According to DFT-r2SCAN, orthorhombic Cu₃TaSe₂S₂ (space group Cmm2, No. 35) has an electron effective mass of 1.20 m_e. According to DFT-r2SCAN, LiAgGeF6 (space group P-31c) has a field gradient Vzz (Li) of 0.00 ×10²¹ V/m², a field gradient Vzz (Ag) of -2.58 ×10²¹ V/m², a field gradient's asymmetry (Ag) of 0.00, a field gradient Vzz (Ge) of 0.69 ×10²¹ V/m², a field gradient's asymmetry (Ge) of 0.00 and a quadrupole coupling size (Ge) of 3.29 MHz. According to DFT-r2SCAN, tetragonal Mg₂NiCu₅ (space group P4/mmm, No. 123) has a states at the Fermi level per eV per atom of its element (Ni 3d) of 0.69 and a states at the Fermi level per eV per atom of its element (Cu 3d) of 0.088. According to DFT-r2SCAN, orthorhombic Zr₃CuS (space group Cmcm, No. 63) has a mean Bader basin volume (Zr) of 17.4 Å³, a mean Bader basin volume (Cu) of 23.1 Å³ and a mean Bader basin volume (S) of 20.9 Å³. At the DFT-r2SCAN level, PbAlIrO6 (space group P-31c) shows an electrons per atom (filled shells, Ir 5d) of 6.3, a band centre from the Fermi level (filled shells, Ir 5d) of -4.62 eV, an electrons per atom (filled shells, O 2p) of 4.9 and a band centre from the Fermi level (filled shells, O 2p) of -4.07 eV. According to DFT-r2SCAN, HfTi2Se4 (space group C2/m) has a mean Bader basin volume (Hf) of 13.8 Å³, a mean Bader basin volume (Ti) of 11.2 Å³ and a mean Bader basin volume (Se) of 27.9 Å³. At the r2SCAN+rVV10 level, hexagonal La₆RhTe₂ (space group P6̄2m, No. 189) shows a field gradient Vzz (Rh) of 11.5 ×10²¹ V/m², a field gradient's asymmetry (Rh) of 0.00, a field gradient Vzz (Te) of -6.59 ×10²¹ V/m² and a field gradient's asymmetry (Te) of 0.00. At the DFT-r2SCAN level, Ca6Zn5In (space group Cmmm) shows a width of hyperbolic range of 0.00 eV and a mean interband ε2 from 800 to 2500 nm of 18.